GGA-PBEsol predicts that (La, Al) co-doped Ruddlesden-Popper Sr3Ti2O7 (2 La on Sr sites and 2 Al on Ti sites per 2 formula units) (lowest arrangement found, stress-free, space group P21/m, the ideal Ruddlesden-Popper cell's axes a ≤ b, single domain at 0 K and fixed strain) (remark: the same calculation in r2SCAN+rVV10 missed its lab check; its symmetry isn't settled) has a differential permittivity along b averaged over fields from −1 to +1 MV/cm of 35.4, an electric-field-induced polarisation in the b direction under 1 MV/cm of 3.04 μC/cm² and an energy storage density at 1 MV/cm along b of 1.52 J/cm³.
LAK predicts that L12 Rh3Sc (r2SCAN-optimized geometry) has a Sharvin conductance per unit area through the (001) plane of 1.00 ×10¹⁵ S/m², a Sharvin conductance per unit area through the (110) plane of 0.960 ×10¹⁵ S/m² and a Sharvin conductance per unit area through the (111) plane of 0.965 ×10¹⁵ S/m².
transition-state theory on r2SCAN+rVV10 predicts that the reaction TaCl5 → TaCl4* + Cl* on Cu (111), bare (cell footprint 0.88 nm², gas pressure set to 10 Pa) (remark: this method missed its lab check on sticking probabilities; the product can fall back, so it assumes a further step that takes 1 s) has a log10(r_net / s⁻¹) per site at 150 °C, competing reactions neglected of 4.1, a log10(r_net / s⁻¹) per site at 250 °C, competing reactions neglected of 3.8, a log10(r_net / s⁻¹) per site at 350 °C, competing reactions neglected of 2.8 and a log10(r_net / s⁻¹) per site at 450 °C, competing reactions neglected of 0.8.
rev-vdW-DF2 predicts that the band of the rock of CH3 bonded to N (mixed with the antisymmetric deformation of CH3 bonded to N; N-C stretch of CH3 bonded to N; the highest in wavenumber of 3 such; one mode per cell) at the reacting site after the step O-Hf(C5H5)(NMe2)2* → O-HfH(C5H5)(NMe2)* + MeN=CH2 (earlier: HfCp(NMe2)3 binds at O-H and loses NMe2 as HNMe2) on Q³ α-cristobalite SiO2(101) surface (4.9 SiOH nm⁻²) (computational cell 1.6 nm² in area) (remark: such values missed their lab check in r2SCAN+rVV10; the product may have lower forms) has a harm. freq. of 1247 1/cm.
r²SCAN gives the (32-51) twinning boundary in Hf (hcp) a shortest Hf-Hf contact of 2.80 angstrom.
PBE0-D3(BJ)//ωB97X-D3(BJ) predicts that the gas-phase ion-pair formation e⁻ + SeCl(NHMe) → Se(NHMe)⁺ + Cl⁻ + e⁻ (remark: not checked against measurements) has a 0 K thermochemical threshold energy of 7.24 eV.
HISS + transition-state theory with r2SCAN prefactors gives an O vacancy in amorphous In-Ga-Zn oxide (In:Ga:Zn = 10:1:1) (177-atom sample no. 5) (remark: a learned potential made the glass; not checked against measurements) a log10 of the defect diffusivity in cm²/s, charge +2, 100 °C of -19.8, a log10 of the defect diffusivity in cm²/s, charge +2, 200 °C of -15.8, a log10 of the defect diffusivity in cm²/s, charge +2, 300 °C of -13.3 and a log10 of the defect diffusivity in cm²/s, charge +2, 400 °C of -11.6.
r2SCAN+rVV10//rev-vdW-DF2 gives the elementary step SiBrCl* → SiCl* + Br* on the Si-terminated (210) surface of TiSi (cell with b < c < a) (remark: not checked against measurements) a reaction energy E_rxn, non-interacting separate adsorbates of 0.04 eV.
transition-state theory on optB88-vdW//r2SCAN+rVV10 gives the reaction Mo(C6H6)* + H2 → MoH(C6H6·H)* on amorphous Al2O3 with 7.2 OH per nm², carrying the product of Mo(C6H6)2 → Mo(C6H6)* + C6H6 (1.11 nm² cell, gas at 10 Pa) (remark: not checked against measurements; a lower path may exist; one patch of a glass that a learned potential made; the precursor's own reaction is doubtful; the product can fall back, so it assumes a further step that takes 1 s; the slab has a lower form; with estimated vibrations) a log10(r_net / s⁻¹) per site at 150 °C, competing reactions neglected of -13.8, a log10(r_net / s⁻¹) per site at 250 °C, competing reactions neglected of -13.3, a log10(r_net / s⁻¹) per site at 350 °C, competing reactions neglected of -13.0 and a log10(r_net / s⁻¹) per site at 450 °C, competing reactions neglected of -12.7.
LAK predicts that Ga2Rh5As (Pbam, orthorhombic) (r2SCAN-optimized geometry with lattice parameters c < a < b) has a Sharvin conductance per unit area through the (001) plane of 0.484 ×10¹⁵ S/m², a Sharvin conductance per unit area through the (100) plane of 0.413 ×10¹⁵ S/m², a Sharvin conductance per unit area through the (010) plane of 0.376 ×10¹⁵ S/m², a Sharvin conductance per unit area through the (110) plane of 0.404 ×10¹⁵ S/m², a Sharvin conductance per unit area through the (101) plane of 0.450 ×10¹⁵ S/m² and a Sharvin conductance per unit area through the (011) plane of 0.470 ×10¹⁵ S/m².
LAK on r2SCAN geometries gives an O atom (bonded to 1 In and 3 Zn; 2.56 Å from the defect) at an O vacancy holding two H (charge 0; as two H on metals; the missing O was bonded to 2 In and 2 Zn; nearest metals Zn at 1.9 Å, Zn at 2.3 Å, In at 2.4 Å, In at 2.6 Å and Zn at 2.7 Å) in non-crystalline In-Zn oxide of metal composition In:Zn = 1:3 (remark: such values missed their lab check; a learned potential made the glass; includes a lasting rearrangement of the glass; the sign means little, as η is near 1) a C_Q (e²qQ/h) of ¹⁷O of -2.56 MHz.
DD-RSH-CAM predicts that W on the Pb site in TiZrPb2O6 (R3m, rhombohedral) (Wyckoff 3a site, 9-fold coordinated by O, mean neighbour distance 2.77 Å) (remark: a charge may not be stable) has a zero-phonon energy for hole capture at a centre of charge +3 of 2.80 eV, an E_rel (h⁺ capture at q = +3) of 1.49 eV, a luminescence band maximum for radiative capture of a hole by the defect with charge +3 of 1.30 eV and an emission bandwidth at 300 K for hole capture by a center of charge +3 of 0.77 eV.
DFT-LDA predicts that HfO2 in the tetragonal P42/nmc phase with 12.5% yttrium and 12.5% tantalum substitution on the cation sublattice (zero pressure, one Hf24Y4Ta4O64 SQS) (remark: not checked against measurements) has a shortest pseudocubic lattice parameter of 5.040 angstrom, a b_pc (a_pc ≤ b_pc ≤ c_pc) of 5.051 angstrom and a longest pseudocubic lattice parameter of 5.097 angstrom.
B3LYP-D4/C-PCM with 12 explicit outer waters predicts that aqueous [Pb(H3SiO4)(H2O)3]⁺ (seesaw, singlet, ligand bound by 1 O, protonated at O ×3; ligand, in any protonation state: silicate) has a mean lead–ligand oxygen bond length of 2.278 angstrom, a mean Pb–O(H2O) bond length of 2.583 angstrom, a n_HB donated to outer-shell waters of 7 and a number of solute–outer water hydrogen bonds with the solute as acceptor of 5.
ωB97M-V without VV10//ωB97X-D3(BJ) gives gaseous HCS (name: thioformyl radical) (remark: not checked against measurements) a mean static electronic polarizability volume α′ of 4.98 Å³.
rev-vdW-DF2 gives CH2CHCHCH2 adsorbed on Ir(211) (remark: this method missed its lab check) an adsorption energy, with more negative values meaning stronger binding of -3.38 eV and an E_form using CH4 gas and H2 gas as references of 1.39 eV.
rev-vdW-DF2 on r2SCAN+rVV10 geometries predicts that one N2 molecule in amorphous HfO2 (at one cell's bottleneck, in a ring of 4 Hf and 4 O atoms, centred 1.88 Å from the nearest atom of the undisturbed glass, closest contact N to O 2.24 Å) (remark: not checked against measurements; a learned potential made the glass; bonds of the glass change; for the intact gas, which may also react with the glass; a lower path may be missing) has a bottleneck energy of the easiest permeation path through the glass, relative to the permeant in vacuum of 4.13 eV and an E_a for diffusion (highest transition state on the easiest route through the glass vs. the most stable site) of 2.66 eV.
r2SCAN+rVV10//rev-vdW-DF2 gives the adsorbate reaction SiCl* + H* ⟶ HCl* + Si* on the (321) surface of molybdenum (remark: not checked against measurements) a reaction energy E_rxn, non-interacting separate adsorbates of 1.48 eV.
RPBE//PBE0-D3(BJ) gives the gas-phase reaction Al(CH3CH(CH2)CH3)2(iPr-amd) → Al(CH3CH(CH3)NC(CH3)NCHCH3)(CH3CH(CH2)CH3)2 + CH3 (iPr-amd: N,N'-diisopropylacetamidinate) (remark: not checked against measurements) a molar enthalpy of reaction at 298 K of 255.8 kJ/mol.
rev-vdW-DF2 predicts that the band of the Si-H stretch of SiH bonded to two Ge and Si (one mode per cell) at the reacting site after the step GeH4(g) → GeH3* + H* (at the two atoms of one dimer (bare Si and bare Si)) on clean Si0.5Ge0.5(001)-2×1 (computational cell 2.5 nm² in area) (remark: the product may have lower forms) has a d_avg of the bonds involved in the stretching mode of 1.507 angstrom.
GGA-PBEsol gives Al randomly substituted for Sc in ScAl3 (Pm-3m, cubic) (c = 2.9/100 per lattice site, or 12% relative to Sc sites only) a root-mean-square displacement of atoms from their ideal lattice positions of 0.03 angstrom and a largest principal strain against the perfect crystal at equal volume (in any cell, uncertain by up to 2 points) of 0.1 %.
r2SCAN-D4/SMD//B3LYP-D4 gives the wet-etch step in which HCl in water breaks the Ga-O bond of the Ga2O3 cluster model GaF2(H2O)-OGa(OH)2(H2O) (route starting with metal binding of the new group, in 1 M pre-associated etchant with 3 extra explicit solvent waters) (remark: this method missed its lab check; the change with temperature is unreliable; the metal has fewer neighbors than in many solids, so may react far more easily than its film; the metal may hold too few waters; ωB97M-V's barriers on metals are below measured ones; forms with a further bridge, which can be much lower, were left out) a log10 of the pseudo-first-order Eyring rate constant per bond in s⁻¹ at 80 °C and 1 mol/L preassociated etchant of 7.2.
PBEsol ΔSCF on HSE06 geometries gives an O atom (bonded to 2 Si at 1.59 to 1.61 Å with an angle of 134°; 4.1 Å from the defect's centre; 0.7 Å into the amorphous SiO2 from the interface) at an O vacancy (charge 0; 2.7 Å into the amorphous SiO2 from the interface) in a stack of SiO2-covered Si3N4 (remark: atoms' shifts narrowly missed their lab check; one small model of the interface) an O 1s core-level shift with respect to the mean binding energy in the interior of a-SiO2 without the defect of -0.40 eV, an O 1s core-level shift in the initial-state approximation, relative to the average for atoms inside the amorphous SiO2 in the absence of the defect of -0.14 eV and a core-hole screening part of the oxygen 1s XPS peak shift from the mean position inside the defect-free amorphous SiO2 layer of -0.26 eV.
transition-state theory on rev-vdW-DF2//r2SCAN+rVV10 predicts that the reaction H2O → OH* + H* (dissociative adsorption) on bare Ru(0001) (1.01 nm² cell) (remark: r2SCAN+rVV10 missed its lab check on barriers) has a log10 of the reaction rate per free site in s⁻¹ from the gas at 1 Torr and 100 °C of 1.6, a log10 of the reaction rate per free site in s⁻¹ from the gas at 1 Torr and 200 °C of 1.8, a log10 of the reaction rate per free site in s⁻¹ from the gas at 1 Torr and 300 °C of 2.0, a log10 of the reaction rate per free site in s⁻¹ from the gas at 1 Torr and 400 °C of 2.1, a base-10 logarithm of the rate constant (s⁻¹) at 100 °C, with the adsorbed state as the initial state of 4.3 and a base-10 logarithm of the rate constant (s⁻¹) at 200 °C, with the adsorbed state as the initial state of 6.0.